{"formula": "Ge–Si bond cleavage in GeH(OH)2-SiH3 (SiGe cluster model) by OH⁻ and N(CH3)4⁺ in aqueous solution", "case": "3 extra explicit H2O, [preassociated etchant] = 1 M, associative mechanism", "xc": "ωB97M-V/SMD//B3LYP-D4", "remark": "this method missed its lab check", "ΔE_elec of the product complex vs. separated reactants [kJ/mol]": -77.9}
{"formula": "O vacancy with added 2 F near the interface of SiO2 on Si0.75Ge0.25(001) strained to Si", "case": "at a depth of 0.3 Å in the Si0.75Ge0.25 from interface 1", "xc": "r2SCAN", "remark": "one site in one model; shallow levels aren't counted; includes a wider rearrangement of the stack", "stable charge state across the Si0.75Ge0.25 band gap [e]": 0.00}
{"formula": "gas-phase dissociation SbCl2(OtBu)⁻ → SbCl2⁻ + OtBu", "xc": "ωB97M-V//ωB97X-D3(BJ)", "remark": "not checked against measurements; a ground state's spin is unsure", "D(0 K) [eV]": 2.77}
{"formula": "α-cristobalite SiO2(101) at a single-silanol coverage of 4.9 groups/nm²", "case": "etch step (*O)SiF2(CH3) + HCl(g) → *OH + SiClF2(CH3)(g) (HCl breaking the last Si-O back bond), computational cell spanning 1.63 nm² in the surface plane", "xc": "r2SCAN+rVV10", "length of the newly formed O–H bond in the product [Å]": 0.97}
{"formula": "H at the Σ5 (310)[001] symmetric tilt grain boundary in fcc Al", "case": "one solute atom per 1.01 nm²", "xc": "RPBE", "remark": "only its sign in r2SCAN was checked against measurements", "change in ideal work of separation per segregant atom, Rice-Wang thermodynamic model, segregant at its most favourable site on either fracture surface (negative if embrittling) [eV]": -0.57}
{"formula": "V substituting for Ta in amorphous Ta50N32O18", "case": "site-averaged", "xc": "PBEsol on r2SCAN geometries", "remark": "not checked against measurements; a learned potential made the glass", "substitutional formation energy referenced to bulk V and bulk Ta [eV]": -0.25}
{"formula": "(Na, Nb) co-substituted perovskite SrTiO3 (2 Na on Sr sites and 2 Nb on Ti sites per 8 formula units)", "case": "SQS, no configurational averaging, zero stress, space group: P1, pseudocubic axes: a ≤ b ≤ c", "xc": "PBEsol on r2SCAN+rVV10 geometries", "remark": "not checked against measurements; functionals give different space groups", "a-axis Born effective charge averaged over the Ti atoms [e]": 7.06, "avg. Ti Born effective charge (BEC, bb component) [e]": 6.60, "⟨Z*cc⟩ of Ti [e]": 6.94, "a-axis Born effective charge averaged over the Nb atoms [e]": 8.17, "avg. Nb Born effective charge (BEC, bb component) [e]": 8.06, "⟨Z*cc⟩ of Nb [e]": 8.15}
{"formula": "Nb4N3", "sg": "I4/mmm", "case": "Re impurity, chemical-potential range limited by precipitation of the pure elements or by vacancies forming spontaneously, without other compounds as competing phases", "xc": "optB86b-vdW on r2SCAN geometries", "remark": "not checked against measurements; this route is in doubt", "equilibrium Ea for interstitial diffusion from the ground-state site, Nb-rich [eV]": 7.62, "equilibrium Ea for interstitial diffusion from the ground-state site, N-rich [eV]": 9.63}
{"formula": "amorphous multicomponent oxide with In, Ga and Zn cations in a mole ratio of 2:1:1", "case": "O atom (bonded to 2 In and 1 Ga; to 2 In, 1 Ga and 1 Zn without the defect; 2.45 Å from the defect) at an O vacancy (charge +2; the missing O was bonded to 1 In, 2 Ga and 1 Zn; nearest metals Ga at 2.1 Å, Ga at 2.3 Å, In at 2.7 Å, Ga at 3.0 Å and Zn at 3.0 Å)", "xc": "r2SCAN", "remark": "not checked against measurements; a learned potential made the glass; includes a lasting rearrangement of the glass; without the cell's charged background, about 0.2 eV higher per unit of positive charge; with the core hole its sign may differ", "initial-state oxygen 1s core-electron binding energy minus its mean value in the film without defects [eV]": 0.10, "defect-induced initial-state shift in the O 1s binding energy of the same atom [eV]": -0.10}
{"formula": "monoclinic cobalt monogermanide", "sg": "C2/m", "xc": "LAK", "remark": "not checked against measurements", "spin-summed Fermi surface area [Å⁻²]": 25.2, "vF (Fermi-surface average) [×10⁵ m/s]": 4.93, "N(EF) [states/(eV atom)]": 0.455}
{"formula": "Si(100)-(2×1) with every dimer capped by one OH and one H, the OH groups aligned on one side of the row", "case": "C atom (bonded to 3 H and C; one of 4 alike) of intact adsorbed Hf(NEtMe)4, θ = 0.42 nm⁻²", "xc": "PBEsol ΔSCF on r2SCAN+rVV10 geometries", "remark": "its lab check passed, but had no case like this; the surface is metastable, as it has a lower form; at best metastable, as a reacted form is lower", "C 1s core ionization energy (relative to the vacuum level of the surface with no adsorbate, calibrated using one experimental peak) [eV]": 289.48}
{"formula": "solid C7H20BNSi (SMILES [BH3-][N+]1([Si](C)(C)C)CCCC1)", "case": "molecular crystal, space group P21/c, 4 formula units per primitive cell", "xc": "rev-vdW-DF2", "average B–N bond length [Å]": 1.628, "average Si–C bond length [Å]": 1.872, "average Si–N bond length [Å]": 1.847, "shortest intermolecular d(H···H) [Å]": 2.16, "shortest intermolecular C···H distance [Å]": 2.86, "shortest intermolecular B···H distance [Å]": 3.02}
{"formula": "β-gallium oxide", "case": "Zr_Ga–Li_Ga, charge 0, spin 1/2, on the Ga site with 4 O at a mean 1.84 Å and the Ga site with 6 O at a mean 2.00 Å, about C1 symmetry, nucleus: Zr with 6 O at 1.92 to 2.29 Å, part of the defect, 4.48 Å from the atom with the most spin", "xc": "DD-PBE0 on HSE06 geometries", "remark": "the isotropic part lacks core polarization", "⁹¹Zr dipolar hyperfine term T (A∥ = a_iso + 2T) [MHz]": -0.14}
{"formula": "Mo(C6H6)(CO)3 adsorbed on Mo(110) with an O precoverage of 9.1 nm⁻²", "case": "1.75 nm² of surface per periodic cell", "xc": "optB88-vdW//rev-vdW-DF2", "remark": "the same calculation in rev-vdW-DF2 missed its lab check on clean surfaces", "chemisorption or physisorption energy (negative if bound) [eV]": -4.15}
{"formula": "silicon carbide", "sg": "P63mc", "case": "substitutional Mg on the Si site at the C core of the basal 90° Shockley partial dislocation, 4H polytype, Burgers vector 1/3⟨1-100⟩, line along ⟨11-20⟩, glide plane (0001), core structure: glide set, with the double-period reconstruction, one defect per 12.3 Å of line", "xc": "HSE06 on r2SCAN geometries", "remark": "not checked against measurements", "equilibrium charge state q at the dislocation core for EF = E_VBM + Eg/2 [e]": -1, "ground-state charge of the defect in bulk material away from the dislocation, EF at the middle of the band gap [e]": -2, "charge transition level ε(0/-1) at the dislocation core, relative to the bulk VBM [eV]": 1.24, "charge transition level ε(-1/-2) at the dislocation core, relative to the bulk VBM [eV]": 1.63, "Fermi level above the bulk VBM at which the defect in the bulk changes between charge states +1 and 0 [eV]": 0.32, "Fermi level above the bulk VBM at which the defect in the bulk changes between charge states 0 and -1 [eV]": 0.68}
{"formula": "indium phosphide", "case": "Hf_i diffusion, path: the lowest for long-range travel, charge +4", "xc": "HSE06", "remark": "the same calculation in r2SCAN missed its lab check", "migration volume (positive if pressure raises the barrier) [Å³]": 2.1, "biaxial strain sensitivity of the activation energy for migration, (001) plane, tension positive [meV/%]": -8, "(∂Em/∂ε)_min over orientations, uniaxial stress along [110], tension positive [meV/%]": -29, "upper limit over orientations of the slope of hopping barrier versus tensile strain, uniaxial loading along [110] [meV/%]": 20}
{"formula": "aluminum nitride", "sg": "P63mc", "case": "(10-10) cleavage through a layer of substitutional Si on Al sites, B4 structure, planar density of silicon atoms 1.62/nm², equivalent to 1 in 4 primitive cells of the plane, zero net cell charge, atomic layers 1.79 Å apart at the cleavage plane, each half ending in Al and N", "xc": "PBEsol on rescaled r2SCAN geometries", "remark": "not checked against measurements; may depend on the slab's thickness", "change in relaxed cleavage energy per silicon atom (energy of segregation from the crystal to the cleaved surface, negative means embrittlement) [eV]": -2.17, "relative shift of the relaxed separation work from the pure-crystal value [%]": -11.9, "relaxed work of separation W_sep (both surfaces combined) [J/m2]": 4.13}
{"formula": "PtSSe (S-Pt-Se from the bottom) on SnS2 bilayer sliding from AbC AcB to AbC BaC stacking", "case": "stacking order: bottom → top, anions: uppercase, in-plane lattices: strained to match", "xc": "LDA", "remark": "not checked against measurements", "peak interlayer shear stress out of AbC BaC stacking [MPa]": 653}
{"formula": "reactant complex of the gas-phase abstraction Mo((CH3)3CN)2Cl2 + OH → Mo(CH3C(CH2)(CH3)N)((CH3)3CN)Cl2 + H2O", "case": "calculated as a doublet", "xc": "ωB97X-D3(BJ)", "r(C–H) of the scissile bond [Å]": 1.10, "MBO of the C–H bond that breaks in the reaction": 0.96, "O–H distance (bond formed in the reaction) [Å]": 3.31, "Mayer bond order of the new O–H bond made by the reaction": 0.00}
{"formula": "In3AlAs4", "sg": "P-43m", "case": "Fe_i defect, chemically ordered alloy, elemental reservoirs (Δμi = 0 for all species)", "xc": "HSE06", "remark": "a lower state may be missing; a hybrid suits this metal reservoir poorly; not checked against measurements", "formation energy with the Fermi level at midgap [eV]": 1.10, "thermodynamically stable charge state at EF = E_VBM + Eg/2 [e]": 2, "charge-state +2 formation energy (EF at the VB maximum) [eV]": 0.06, "charge-state +1 formation energy (EF at the VB maximum) [eV]": 0.82}
{"formula": "MgZnO2 (Pmc21) with Mo on 6.25% of the Zn sites (1.3×10²¹ cm⁻³)", "case": "ordered alloy, periodic array of neutral dopants, at the undoped r2SCAN lattice, site symmetry 1, no spin-orbit coupling", "xc": "LAK on r2SCAN geometries", "remark": "not checked against measurements; another form is close in energy, and other methods may prefer it; its carriers are neither clearly free nor bound", "computed mean energy of the lowest majority-channel Mo d in-gap level relative to the valence band top [eV]": 1.89, "computed bottom of the lowest majority-spin Mo d level in the gap (above the valence band edge) [eV]": 1.80, "computed upper edge of the lowest majority-spin Mo d gap state, relative to the VBM [eV]": 1.99, "filling of the lowest majority-spin Mo d level in the gap [%]": 100, "share on Mo of the lowest majority-spin Mo d level in the gap [%]": 79}
{"formula": "transfer of the CF3C(O)CC(CF3)O ligand from adsorbed Ir(CF3C(O)CC(CF3)O) to the Ir(100) surface, giving Ir* and CF3C(O)CC(CF3)O*", "xc": "r2SCAN+rVV10//rev-vdW-DF2", "remark": "this method puts whole depositions too far uphill", "energy change of the surface reaction, each species adsorbed on its own [eV]": -0.06}
{"formula": "C2H2 on a C54 TiSi2(131) surface terminated by both Si and Ti atoms (indexed with a < b < c)", "xc": "detailed balance with unit sticking on optB88-vdW//rev-vdW-DF2", "remark": "the same calculation in rev-vdW-DF2 missed its lab check on binding energies", "log10 of the desorption rate constant in s⁻¹ at 200 °C": -12.3, "log10 of the desorption rate constant in s⁻¹ at 300 °C": -7.2, "log10 of the desorption rate constant in s⁻¹ at 400 °C": -3.6}
{"formula": "wurtzite-type GaN with chromium substituted on 4.17% of the cation sites", "case": "zero stress, one Ga46Cr2N48 SQS supercell, best unconstrained minimum-energy path found for switching 48 f.u.", "xc": "HSE06 on r2SCAN+rVV10 geometries", "remark": "not checked against measurements", "ferroelectric switching energy barrier [meV per formula unit]": 102.4}